Computed values

crystal & symmetry & system & functional & remark & result \\
\hline
ordered Si$_{0.5}$Ge$_{0.5}$ & Pmma & +2.4% biaxial strain in the (100) plane, other dimensions held & GFN1-xTB (tight binding) & - & strain energy per atom 13.98 meV atom⁻¹; average in-plane normal stress (+ tensile, − compressive) 3.753 GPa \\
Mn1 Os1 Sn1 & P6$_{3}$/mmc & - & PBE & - & electronic DOS in a window of about ±0.2 eV centered on the Fermi energy 0.845 states/eV per atom; spin polarization around the Fermi energy 13.44 %; maximum local spin moment 3.124 μB \\
Al1 Ga2 N3 & P3m1 & - & r2SCAN & - & electron effective mass m* 0.24 m_e \\
B1 Fe1 Ni1 P1 & Pm & at 2 GPa & LDA & - & mean atomic volume 9.2 Å^3/atom \\
niobium arsenide & I4$_{1}$md & on the lattice of NbP & PBEsol & - & lowest optical-branch frequency at the BZ center (negative for an imaginary mode) 161.8 cm⁻¹ \\
ordered CrW$_{0.5}$Mo$_{0.5}$N$_{2}$ & Pmm2 & - & WC & - & calculated bandgap 0.00 eV \\
Ag1 Co1 & R$\bar{3}$m & - & PET-OMat-S (machine-learned potential) & - & mean atomic volume 14.5 Å^3/atom \\
Ba3 O9 Sn2 Zr1 & P4/mmm & - & SevenNet-0 (machine-learned potential) & - & mean atomic volume 14.9 Å^3/atom \\
cubic tin(II) telluride & - & +2.4% uniaxial strain along [110], other dimensions held & PET-MAD-S 1.6 (machine-learned potential) & - & strain energy per atom 3.504 meV atom⁻¹; uniaxial stress (tension positive) 1.437 GPa \\
Mo6 Ni1 Se8 & R$\bar{3}$ & - & optB88-vdW & - & net magnetic moment μ 0.00 μB per atom \\
Nb1 S4 V1 & Cmmm & at 4 GPa & PBEsol & - & distance from Nb to its farthest first-shell neighbor 2.445 Å; relative volume variation -3.208 % \\
Cd1 Pb1 Se2 & R3m & - & GLLB-SC & - & electron effective mass m* 0.30 m_e \\
ordered ScGa$_{0.5}$Al$_{0.5}$O$_{3}$ & Cm & - & r2SCAN & - & calculated bandgap 3.35 eV \\
WMoRu5Ir & Amm2 & - & PET-OMat-S (machine-learned potential) & - & mean atomic volume 14.3 Å^3/atom \\
ordered SnW$_{0.5}$Mo$_{0.5}$S$_{4}$ & Pmm2 & - & LDA & - & electronic DOS in a window of about ±0.4 eV centered on the Fermi energy 0.389 states/eV per atom \\
ordered Ba$_{0.5}$Ca$_{0.5}$NbO$_{3}$ & P4/mmm & - & MACE-MPA-0 (machine-learned potential) & without LO-TO splitting & highest optical phonon frequency at Γ 620 cm⁻¹ \\